First-principles data

crystal	space group	functional	volume [Å^3/atom]
Cs₄OI₂	I4/mmm	r2SCAN	47.7